Formula & Space group & Case & Theory & Formation energy without structural relaxation [eV] & Δμ$_{tot}$ [Bohr magnetons] \\
\hline
CuSbAs$_2$ & I-42d & neutral missing arsenic atom (v$_{As}$), As-rich limit & r2SCAN+rVV10 & 1.19 & 0.0 \\